DFT results

compound & symmetry & case & functional & remark & result \\
\hline
orthorhombic WTiMo2Se8 & #44 & neutral Va_Mo defect, 24-site supercell & r²SCAN & - & N(E) within ~0.4 eV of EF 0.424 states/eV per atom \\
hexagonal Hf5ZnSb3 & #193 & In_Sb defect, dopant: In, 16.7% & PBEsol & - & N(E) within ~0.4 eV of EF 0.504 states/eV per atom \\
tetragonal NbPd6Zn & #123 & neutral Va_Pd defect (next to 4 Nb and 8 Pd), 32-site supercell & r2SCAN+rVV10 & - & N(E) within ~0.4 eV of EF 0.444 states/eV per atom \\
V6PtGa & Pm-3 & - & mBEEF & - & N(E) within ~0.4 eV of EF 1.131 states/eV per atom \\
tetragonal SrIrSi & #129 & neutral Va_Sr defect, 24-site supercell & PBEsol & - & N(E) within ~0.4 eV of EF 0.508 states/eV per atom \\
A15 Ta3Au & - & Sc_Ta defect, dopant: Sc, 4.17% & r2SCAN+SOC & - & N(E) within ~0.4 eV of EF 0.974 states/eV per atom \\
rhombohedral Mg2CoZn3 & #166 & - & BEEF-vdW & - & N(E) within ~0.4 eV of EF 0.497 states/eV per atom \\
trigonal YbZn2As2 & #164 & neutral Va_As defect, 30-site supercell & r²SCAN & doubtful & N(E) within ~0.4 eV of EF 2.517 states/eV per atom \\
monoclinic ordered CaY2Hf0.5Ti0.5P4 & #12 & - & PBEsol & - & N(E) within ~0.4 eV of EF 0.195 states/eV per atom; ΔH_mix relative to CaY2HfP4 (P2/m) and CaY2TiP4 (P2/m) 1.754 meV atom⁻¹ \\
tetragonal CaRuIrSi2 & #119 & neutral Va_Ca defect, 25-site supercell & PBEsol & - & N(E) within ~0.4 eV of EF 0.415 states/eV per atom \\
orthorhombic PdCu2Se4 & #74 & neutral Va_Pd defect, 28-site supercell & r2SCAN+SOC & - & N(E) within ~0.4 eV of EF 0.519 states/eV per atom \\
trigonal La3RhAl3Sn2 & #157 & Ge_Sn defect, 1/6 substitution & r²SCAN & - & N(E) within ~0.4 eV of EF 0.426 states/eV per atom \\
tetragonal Pd4Ag5 & #139 & - & r2SCAN+SOC & doubtful & N(E) within ~0.4 eV of EF 0.503 states/eV per atom \\
V2PdAu5 & I4/mmm & - & PBEsol & - & N(E) within ~0.4 eV of EF 1.051 states/eV per atom; spin polarization around the Fermi energy 68.65 %; highest Γ-point phonon frequency of the simulation cell 202.8 cm⁻¹; highest spin magnetic moment among all atomic sites 2.523 μB \\
cubic V4AlS8 & #216 & - & MS-PBEl & doubtful: the cells may be in different spin or electronic states, so their differences needn't come from the stated change & N(E) within ~0.4 eV of EF 0.656 states/eV per atom \\
triclinic Ta3WMo8 & #1 & Ti_Mo defect (site 1 of 8), 1/16 substitution & rev-vdW-DF2 & - & N(E) within ~0.4 eV of EF 0.539 states/eV per atom \\